With HSE06, we obtain for Nb5VCoCu [Pmm2] a theoretical E_gap of 0.00 eV. With HSE06, we obtain for monoclinic As2Sc2Se3Te3 [Pm] (at 4 GPa) a theoretical E_gap of 0.43 eV.